Simulation summary

C15 TiCo$_2$, ε = +3% along [001], all other strain components zero
functional: optB88-vdW
remark: doubtful: it includes the strain energy of another functional's geometry
energy relative to the unstrained cell: -0.023 meV/atom